r2SCAN predicts that La migration by the vacancy mechanism in Nb4N3 [I4/mmm] (on Nb's site, paired with a vacancy of Nb) has a q_Bader(La) at the transition state of 1.43 e, a La magnetic moment at the saddle point of 0 Bohr magnetons, a saddle-point relaxation volume of 10.6 Å^3, a shortest La-N interatomic distance at the saddle point of 2.36 Å and a shortest La-Nb interatomic distance at the saddle point of 3.03 Å. r2SCAN gives an added La atom in a-ZrSiO4 (total cell charge +2, mean over cells of the lowest-energy site) (remark: a learned potential made the glass; charge or spin leaves the guest in some cells) an electrons lost by La according to Bader charge analysis of 2.31 e and a net spin moment of 1 Bohr magnetons. r2SCAN predicts that La_Zr in ZrN [Fm-3m, cubic] has a QTAIM atomic charge q(La) of 1.44 e, a local magnetic moment on La of 0 Bohr magnetons, a trace of the relaxation volume tensor of 10.6 Å^3 and a shortest lanthanum-nitrogen distance of 2.45 Å. r2SCAN predicts that La_Re in Re [P63/mmc, hexagonal] has a QTAIM atomic charge q(La) of 0.77 e, a local magnetic moment on La of 0 Bohr magnetons, a trace of the relaxation volume tensor of 11.1 Å^3 and a shortest lanthanum-rhenium distance of 2.87 Å. r2SCAN gives an added La atom in a-Ta39Al14N47 (relaxed from the largest voids, site-averaged) (remark: a learned potential made the glass) a net atomic charge of La at its resting site from Bader analysis of 1.63 e, a volume assigned to lanthanum at rest by Bader partitioning of the charge density of 18.0 Å^3, a La magnetic moment at the energy minimum of 0 Bohr magnetons and an equilibrium distance between La and the closest atom of 2.43 Å.